Calculated properties

formula & case & functional & isotropic part of the nitrogen-14 hyperfine tensor [MHz] & nitrogen-14 anisotropic hyperfine parameter (A∥ − a)/2 [MHz] & ¹⁴N quadrupole coupling constant e²qQ/h [MHz] & integrated spin magnetization in the atom's Voronoi volume [electrons] \\
\hline
wurtzite AlN & substitutional Y impurity at the Al site paired with a vacancy on the Al sublattice (Y(Al)–V(Al)), charge 0, spin 3/2, about Cs symmetry, nucleus: N with 3 Al at 1.87 to 1.90 Å and 1 Y at 2.61 Å, 3.46 Å from the atom with the most spin & PBEsol on HSE06 geometries & 5.41 & 4.70 & 1.58 & 0.314 \\